With HSE06 ΔSCF on r2SCAN+rVV10 geometries, we obtain for a C atom (bonded to 3 H and C; C-C 1.52 Å) of intact adsorbed Ru(EtCp)2 on amorphous HfO2 with 6.7 F per nm² (coverage 0.84 per nm²) (remark: its lab check passed, but had no case like this; one small patch, and a learned potential made the glass; the surface is metastable, as it has a lower form) an EB(C 1s) (adsorbate-free surface E_vac = 0, calibrated to one experimental line) of 290.04 eV.
With ωB97M-V/SMD//B3LYP-D4, we obtain for the second transition state in the aqueous cleavage of the Si-H bond of SiF3-H by water (helped by NH3) (3 further explicit waters, etchant at 1 mol/L, associative path; at this point: Si-O forms) a Wiberg bond index of the Si–H bond to the leaving group of 0.79, a q_IAO(central Si) of 1.75 e, an IAO partial charge of the leaving hydrogen atom of -0.29 e and a bond order (Wiberg) of the nascent Si–O bond of 0.07.
Calculations on a neutral Bi atom on As's site in bare GaAs(001)-β2(2×4) (periodic surface cell, 2.55 nm²) with r2SCAN+rVV10 (remark: this method missed its lab check) yield a segregation energy from the seventh atomic layer to the top atomic layer, negative if favourable of -1.03 eV, a segregation energy from the seventh atomic layer to the third atomic layer (a fourfold site) (negative if favourable) of -0.45 eV, a segregation energy from the seventh atomic layer to the third atomic layer (a threefold site next to one anion) (negative if favourable) of -1.07 eV and a seventh-to-fifth-layer segregation energy, negative if favorable of -0.22 eV.
Calculations on gaseous SeO3 (name: selenium trioxide) with binary-encounter-Bethe (BEB) theory on G0W0 levels//ωB97X-D3(BJ) (remark: this method missed its lab check) yield a maximum total EI cross section of 7.33 Å².
Calculations on a Mo atom (in F5Mo; bonded to 5 F, and to O of the surface) of reacted MoF6 (split into F5MoO (with O from the slab, on In) and F (on In)) on In2O3(111) (bixbyite, clean surface) (coverage 0.56 × 10¹⁴ cm⁻²) with PBEsol ΔSCF on r2SCAN+rVV10 geometries (remark: not checked against measurements; other products may be lower; less sure, as electrons probably drifted into a level that the hole pulls down; less sure for a transition metal in a compound) yield a XPS chemical shift of Mo 3d5/2 vs. Mo bonded to 6 F in MoF6(g) of -4.46 eV.
With r2SCAN+rVV10, we obtain for an unsupported (010) nanosheet comprising 6 cationic layers of orthorhombic Pca21-Hf0.5Zr0.5O2 (polar axis c, Hf and Zr in alternate planes, 2×1 cell, bare, doped with 1 Ti for Hf per 53 Å² cell, dopants in the outermost cation layer) (remark: not checked against measurements) an E_sol (from rutile TiO2, releasing m-HfO2) of -0.628 eV per Ti and a doping-induced change in the vacuum level difference (dopant-side surface minus opposite surface) of -0.18 eV.
With RPBE-D3//r2SCAN+rVV10, we obtain for AlMe2(OiPr) adsorbed on bare Cu2O(111) (intact molecule, surface coverage 0.81 nm^-2) (remark: not checked against measurements; counts from the monomer, though the vapour can be largely dimers; at best metastable, as a reacted form is lower in r2SCAN+rVV10) an adsorption energy E_ads (negative = exothermic) of -2.86 eV.
With r2SCAN+rVV10, we obtain for one Cr atom on free-standing pristine monolayer 1H-WSe2, at 6% biaxial tension (where it lands) (remark: this method missed its lab check) a distance from the sheet's mid-plane of 2.92 Å.
With ωB97X-D3(BJ), we obtain for the transition state of the gas-phase protolysis AlHCl2 + H2 → AlH2Cl + HCl (singlet path) a bond-breaking Al···Cl distance of 2.43 Å, a Mayer bond order of the scissile aluminum–chlorine bond of 0.53, a H–H distance of the bond being broken of 1.31 Å, a breaking-bond H-H bond order (Mayer) of 0.20, a length of the forming Al–H bond of 1.65 Å and a Mayer bond order of the forming Al-H bond of 0.70.
With harmonic transition-state theory on rev-vdW-DF2, we obtain for the surface reaction Si2H6(a) → 2 SiH3(a) on Si-terminated NbSi2 (10-12) precovered with 9.1 Cl per square nanometre (cell cross-section 1.53 nm^2) (remark: this method missed its lab check on clean surfaces' barriers; the surface itself rearranges; the layer rearranges into a lower form than its reference; an adsorbed state may be short-lived; it may split as it lands; the layer has a lower arrangement that the search missed; counts from the reactant's rearranged layer; the top may be too high, as its layer is in a higher form than the reactant's; the search may have missed a lower arrangement of the layer; may include a further rebuilding of the surface; getting through the layer probably has a higher barrier; only an estimate, as no saddle converged) a decadic logarithm of the forward rate coefficient in s⁻¹ at 200 °C of -4.7, a decadic logarithm of the forward rate coefficient in s⁻¹ at 300 °C of -2.2 and a decadic logarithm of the forward rate coefficient in s⁻¹ at 400 °C of -0.5.
Calculations on Ni on C's site in C in Fd-3m (charge +2) with HSE06 hybrid DFT (remark: from a small supercell, whose images affect the defect strongly) yield a Ni–C distance to the 4 nearest C neighbors of 1.76 Å and a stretching force constant between nickel and each of its 4 nearest carbon atoms of 21.7 eV/Å².
Calculations on an O atom (neighbours Ga at 1.91 Å (which has 4 O), In at 2.10 Å (5 O), In at 2.17 Å (6 O), Zn at 2.19 Å (5 O); 2.64 Å from the defect) at an O vacancy holding one H (charge -1; as H on metal; the missing O was bonded to 1 In, 2 Ga and 1 Zn; nearest metals Ga at 1.6 Å, Ga at 1.8 Å, Zn at 2.5 Å, In at 2.8 Å and Ga at 3.3 Å) in amorphous In-Ga-Zn oxide (In:Ga:Zn = 2:3:1) with LAK ΔSCF on r2SCAN geometries (remark: not checked against measurements; a learned potential made the glass; metals trap two of the electrons, and in HSE06 such forms are almost never as stable as charge +1; without the cell's charged background, about 0.2 eV higher per unit of positive charge) yield an O 1s core-level binding energy shift relative to the O average in the defect-free film of -0.96 eV.
Calculations on W substitution for Al at the Al-terminated θ-CuAl2(001) ∥ Ta-terminated WC-type TaN(0001) CSL interface (areal solute density 1/1.08 nm⁻², commensurate 3:15 surface cells, θ = 15°, ε(TaN) = 0.1%, -3.7%) with r2SCAN meta-GGA (remark: this method missed its lab check; an idealized interface, with no sites tried inside the TaN; a lower, rearranged form isn't counted; the host has moments that may be an artifact; the conductor would break within itself first; the fracture surfaces are metastable) yield a Rice-Wang change in work of separation per solute atom, solute on the CuAl2 fracture surface (negative if embrittling) of -0.85 eV and a segregation-induced change in W_sep per unit area (solute staying on the CuAl2 fracture surface) of -0.13 J m-2.
Calculations on Mg on Fe's site in bcc Fe in Im-3m with RPBE (remark: this method missed its lab check) yield a formation energy change ΔE_form for a -1.5% hydrostatic change in cell volume of 110 meV, a formation energy change ΔE_form for a +1.5% hydrostatic change in cell volume of -113 meV, a strain-induced change in formation energy, (110) biaxial strain of -2% of 170 meV, a strain-induced change in formation energy, (110) biaxial strain of +2% of -161 meV, a change in defect formation energy at -1% strain under uniaxial stress along [100] of 21 meV and a change in defect formation energy at +1% strain under uniaxial stress along [100] of -24 meV.
Calculations on an O dangling bond (backed by one Si) with added F near the interface of SiO2 on Si(001) (4.0 Å deep in a-SiO2, measured from interface 1) with HSE06 hybrid DFT (remark: one site in one model; the passivant doesn't stay bonded at the defect; the defect moves or rebonds away from this site) yield a total spin magnetisation in charge state -2 of 0.00 μB, a shortest bond length of the F atom, to Si, charge state -2 of 1.669 Å and an IAO atomic charge of F for the defect in charge state -2 of -0.61 e.
With DD-PBE0 on HSE06 geometries, we obtain for the point defect S_Si in zinc blende Si0.5Ge0.5 (an ordered alloy, charge +1, spin 1/2, about Td symmetry, nucleus: Ge with 3 Si at 2.39 Å and 1 S at 2.51 Å, with the most spin, mean of 4 alike) (remark: the isotropic part lacks core polarization) an isotropic hyperfine coupling A_iso of the ⁷³Ge nucleus of -15.6 MHz and an anisotropic ⁷³Ge hyperfine coupling constant b (A∥ = a + 2b) of -5.59 MHz.